Computed values

| compound | system | method | remark | ¹⁷O quadrupolar coupling constant C_Q [MHz] |
|---|---|---|---|---|
| glassy In₂O₃ | O atom (bonded to 3 In; 2.85 Å from the defect) at an O vacancy holding two H (charge +2; as one H on metal and a hydroxyl; the missing O was bonded to 4 In; nearest metals In at 2.0 Å, In at 2.3 Å, In at 2.4 Å, In at 2.9 Å and In at 4.0 Å) | LAK on r2SCAN geometries | such values missed their lab check; a learned potential made the glass; the sign means little, as η is near 1 | -4.11 |